First-principles data

Cu(111) (clean surface), reaction [C4H9S]* + HfI4 → I* + [C4H9S]HfI3 at a full inhibitor layer of butanethiol (bound by BuSH → C4H9S* + ½ H2; 6.1 per nm²), supercell area of 1.48 nm² by r2SCAN+rVV10 (remark: a surface atom is drawn up, over an unknown barrier; an inhibitor lifts off the surface, over an unknown barrier; includes a rearrangement of the surface) → reacting Hf-S distance at the transition state 2.39 Å, reacting Hf-I distance at the transition state 3.63 Å, reacting I-Cu distance at the transition state 2.76 Å
amorphous HfO₂ surface bearing 6.7 OH groups per nm², reaction C3H7Cl2OSi* + H* → C3H8Cl2OSi at a full inhibitor layer of trichloro(propyl)silane (bound by Si(nPr)Cl3 + H* → SiC3H7Cl2* + HCl; 2.5 per nm²), supercell area of 1.19 nm² by optB88-vdW//r2SCAN+rVV10 (remark: r2SCAN+rVV10 missed its lab check on layers' densities and losses; one patch of a glass that a learned potential made) → activation barrier 1.09 eV, reaction energy (to the adsorbed products) 1.02 eV, reaction energy (to the separated products) 2.67 eV, desorption energy of the gaseous product 1.64 eV
cobalt aluminide (Pm-3m, no. 221), freestanding (100) thin film (t = 1.27 nm), 9 atomic planes thick, aluminum outermost on each side by RPBE on rescaled PBEsol geometries → largest atomic magnetic moment 0.61 μB, lowest atomic magnetic moment (negative if opposed to the largest) -0.01 μB, net sum of the atomic magnetic moments (per 9-atom cell) 1.54 μB
6-cation-layer unsupported (112) slab of anatase TiO₂ (space group I41/amd), surface loading of 2 H₂O for every 29 Å² of each face by r2SCAN+rVV10 (remark: not checked against measurements) → surface stress along the cell's 5.34 Å edge (positive if tensile) 0.04 N/m, surface stress perpendicular to the cell's 5.34 Å edge (positive if tensile) 0.58 N/m, magnitude of the shear surface stress along the cell's 5.34 Å edge 0.00 N/m
gas-phase reaction Si(CH3)3(OCH3) + SiH3NHSiH3 → Si(CH3)3(N(SiH3)2) + CH3OH, second reactant: a molecular model of an imide bridge; surface modeled: silicon nitride by transition-state theory with Eckart tunneling on r2SCAN-D4//ωB97X-D3(BJ) (remark: not checked against measurements) → log10 of the rate constant in cm³ molecule⁻¹ s⁻¹ (100 °C, high-pressure limit) -38.0, log10 of the rate constant in cm³ molecule⁻¹ s⁻¹ (200 °C, high-pressure limit) -33.4, log10 of the rate constant in cm³ molecule⁻¹ s⁻¹ (300 °C, high-pressure limit) -30.4, log10 of the rate constant in cm³ molecule⁻¹ s⁻¹ (400 °C, high-pressure limit) -28.2
cluster of 4 Al atoms on Rh(111), before reaction with the surface by r2SCAN+rVV10 (remark: this method missed its lab check; a larger cell may hold a lower, longer shape; the program warned about an electronic state; the slab's magnetism may be an artefact) → energy of the heaped or upright form less the flat-lying form 1.84 eV
polar orthorhombic (Pca21) Hf0.5Zr0.5O2 with Gd on 12.5% of the cation sites, Ti on 6.25% of the cation sites and compensating vacancies on 3.12% of the O sites, stress-free, one quasi-random Hf13Zr13Gd4Ti2O62 cell by r2SCAN+rVV10 (remark: not checked against measurements; the polar phase is strongly distorted) → lattice constant a 5.223 Å, lattice constant b 5.099 Å, lattice constant c 5.105 Å
amorphous In-Ga mixed oxide with a molar In-to-Ga ratio of 3:1, Ga atom (neighbours O at 1.79, 1.86 and 1.87 Å; H at 1.61 Å; nearest metal In at 2.99 Å; 1.61 Å from the defect) at an O vacancy holding two H (charge +2; as one H on metal and a hydroxyl; the missing O was bonded to 1 In and 2 Ga; nearest metals In at 1.8 Å, Ga at 1.8 Å, Ga at 2.7 Å, Ga at 2.9 Å and Ga at 3.5 Å) by r2SCAN meta-GGA (remark: not checked against measurements; a learned potential made the glass; without the cell's charged background, about 0.2 eV higher per unit of positive charge; with the core hole its sign may differ) → initial-state Ga 1s binding-energy shift (relative to its element's mean in the defect-free film) 0.20 eV, initial-state Ga 1s binding-energy shift (relative to the same atom without the defect) 0.57 eV
amorphous In-Ga mixed oxide with a molar In-to-Ga ratio of 1:5, O atom (bonded to 2 In and 2 Ga at 1.90 to 2.54 Å), defect-free, melt-quenched sample 1 by r2SCAN meta-GGA (remark: such values missed their lab check; a learned potential made the glass) → quadrupole coupling C_Q of ¹⁷O 3.99 MHz, field-gradient asymmetry η 0.44
aqueous-phase Ge–H bond cleavage by H2O in a Ge(GeH₃)(OH)₂–H cluster representing germanium, associative pathway in pure water, 3 extra explicit H2O by ωB97M-V/C-PCM//B3LYP-D4 (remark: this method missed its lab check; ωB97M-V's barriers for Ge and SiGe are far above those from measured etch rates) → Gibbs energy barrier at 25 °C (largest rise from the reactants or any minimum reached first) 144.2 kJ/mol, log10 of the Eyring rate per bond in s⁻¹ (25 °C, in pure water) -12.5
SiClF₃ on the Si-terminated (110) surface of Mo₅Si₃ by detailed balance with unit sticking on rev-vdW-DF2 (remark: this method missed its lab check on binding energies) → log10 of the desorption rate constant in s⁻¹ (200 °C) 13.3, log10 of the desorption rate constant in s⁻¹ (300 °C) 13.6, log10 of the desorption rate constant in s⁻¹ (400 °C) 13.8
a Ga dangling bond (backed by two As and one O) near the interface of Al2O3 on cation-terminated In0.5Ga0.5As(001), 0.5 Å into the In0.5Ga0.5As from interface 1, the upper cation-terminated (001) face of In0.5Ga0.5As against Al2O3, total charge 0, reaction: Ga• + H2 → Ga-H + H by LC-ωPBE (remark: one path at one site in one model; the released atom ends up bonded, not free; not checked against measurements) → energy of the initial state relative to the neutral dangling bond alone and H2 in the gas 0.01 eV, energy of the transition state relative to the neutral dangling bond alone and H2 in the gas 0.97 eV, reaction energy from separated reactants to separated products 1.20 eV
WOS → WS + O (gas phase) by B2GP-PLYP-D3(BJ)//ωB97X-D3(BJ) (remark: not checked against measurements; a ground state's spin is unsure; spin-contaminated) → bond dissociation energy at 0 K 7.22 eV
the reaction Al(Cp)* → Al* + (Cp)* on Al-terminated θ-CuAl2(001) precovered with 10.9 Al per nm², 1.46 nm² cell by harmonic transition-state theory on optB88-vdW//rev-vdW-DF2 (remark: the same calculation in rev-vdW-DF2 missed its lab check on clean surfaces' barriers; an adsorbed state may be short-lived) → log10 of the backward rate constant in s⁻¹ (300 °C, per site at unit coverages) 5.8
GaN with 8.33% cation-site Lu doping in the layered-hexagonal (h-BN-type) phase, layers held planar, pinned to the wurtzite polymorph's (0001) surface mesh, biaxial in-plane strain of -1%, cation disorder from a single Ga₄₄Lu₄N₄₈ SQS by DFT (PBEsol) (remark: not checked against measurements) → energy relative to the wurtzite film 538.2 meV per formula unit
the gas-phase dissociation HfMe(OMe) → Hf(OMe) + CH3 by r2SCAN-D4//ωB97X-D3(BJ) (remark: not checked against measurements) → bond dissociation energy at 0 K 2.64 eV